Within PBEsol, TiCo2CuAl2 [Amm2] is found to have an atomic volume of 12.2 A^3/atom.